DFT results

We ran LAK on r2SCAN geometries on a Zn atom (bonded to 5 O; to 4 O without the defect; 2.70 Å from the defect) at interstitial H (charge -1; as a hydroxyl; nearest metals Zn at 2.4 Å, Ga at 2.4 Å, Zn at 2.7 Å, In at 3.1 Å and In at 3.3 Å) in InGaZnO₄ (amorphous) (remark: such values missed their lab check; a learned potential made the glass; metals trap two of the electrons, and in HSE06 such forms are almost never as stable as charge +1; includes a lasting rearrangement of the glass) and found that its ⁶⁷Zn quadrupole coupling C_Q (eQV_zz/h) is -29.3 MHz.